HfNbInC (P3̄m1, No. 164), neutral C vacancy defect (Vac_C) (next to 6 Nb), 32-atom cell, from the pure elements | BEEF-vdW (remark: doubtful: it includes the strain energy of another functional's geometry) | defect formation energy: 3.00 eV